Simulation summary

Calculations on an H atom (neighbours Zn at 1.65 Å (which has 3 O), Zn at 1.71 Å (3 O); nearest O at 2.91 and 2.96 Å) at an O vacancy holding one H (charge 0; as H on metal; the missing O was bonded to 1 Ga and 2 Zn; nearest metals Zn at 1.7 Å, Ga at 1.9 Å, Zn at 2.3 Å, Zn at 3.2 Å and Zn at 3.4 Å) in amorphous Ga-Zn oxide (Ga:Zn = 1:2) with r2SCAN meta-GGA (remark: not checked against measurements; a learned potential made the glass; it may ionize in a larger cell; this form is never the stable one in HSE06) yield an isotropic hyperfine coupling a_iso(¹H) of 163 MHz, a ¹H A-tensor principal value (smallest by absolute value) of 159 MHz, a ¹H HFCC (intermediate-magnitude principal component) of 161 MHz and a ¹H hyperfine interaction along the principal axis of strongest coupling of 169 MHz.
With r2SCAN meta-GGA, we obtain for an H atom (neighbours Zn at 1.64 Å (which has 3 O), Ga at 1.66 Å (4 O), In at 2.23 Å (4 O); nearest O at 2.33 and 2.48 Å) at an O vacancy with one H 3.6 Å away (charge 0; as H on metal; the missing O was bonded to 1 In, 1 Ga and 1 Zn; the metals nearest to the vacant site are In at 1.9 Å, In at 2.0 Å, In at 2.1 Å, In at 3.3 Å and In at 3.8 Å) in a-InGaZnO (In:Ga:Zn = 2:1:2) (remark: not checked against measurements; a learned potential made the glass; this form is never the stable one in HSE06) an isotropic hyperfine coupling a_iso(¹H) of 19.7 MHz, a ¹H A-tensor principal value (smallest by absolute value) of 17.9 MHz, a ¹H HFCC (intermediate-magnitude principal component) of 18.9 MHz and a ¹H hyperfine interaction along the principal axis of strongest coupling of 22.3 MHz.
With r2SCAN meta-GGA, we obtain for an H that isn't a hydroxyl's at an O vacancy holding one H (charge 0; with one electron trapped on metals) in amorphous indium-gallium oxide (2:1 In:Ga) (remark: not checked against measurements; a learned potential made the glass; such forms are almost never the stable ones; most sites may ionize in a larger cell; some sites aren't minima in HSE06; some sites have a separate and much higher structure than the next lower charge's) a ¹H isotropic hyperfine coupling a_iso averaged over 6 sites of 52 MHz, a minimum isotropic ¹H hyperfine coupling constant over 6 sites of 25 MHz, a ¹H Fermi contact hyperfine coupling (highest of 6 sites) of 108 MHz and a spread (1 s.d.) of the isotropic hyperfine constant a_iso of ¹H among 6 sites of 36 MHz.
Calculations on an H that isn't a hydroxyl's at an O vacancy holding one H (charge 0; with one electron trapped on metals) in amorphous In-Ga-Zn oxide (In:Ga:Zn = 5:1:6) with HSE06 on r2SCAN geometries (remark: not checked against measurements; a learned potential made the glass; such forms are almost never the stable ones; most sites may ionize in a larger cell; some sites aren't minima in HSE06; some sites have a separate and much higher structure than the next lower charge's) yield a ¹H isotropic hyperfine coupling a_iso averaged over 14 sites of 75 MHz, a minimum isotropic ¹H hyperfine coupling constant over 14 sites of 6.0 MHz, a ¹H Fermi contact hyperfine coupling (highest of 14 sites) of 322 MHz, a spread (1 s.d.) of the isotropic hyperfine constant a_iso of ¹H among 14 sites of 80 MHz, a ¹H isotropic hyperfine interaction, mean for the 3 sites bonded to both 1 In and 1 Zn of 59 MHz and an isotropic ¹H hyperfine constant averaged over the 3 sites coordinated by 2 Zn of 55 MHz.
With HSE06 on r2SCAN geometries, we obtain for an H that isn't a hydroxyl's at an O vacancy holding one H (charge 0; with one electron trapped on metals) in amorphous In-Ga oxide (In:Ga = 1:2) (remark: not checked against measurements; a learned potential made the glass; such forms are almost never the stable ones; some sites may ionize in a larger cell; some sites have a separate and much higher structure than the next lower charge's) a ¹H isotropic hyperfine interaction, mean for the 8 sites bonded to both 1 In and 1 Ga of 46 MHz.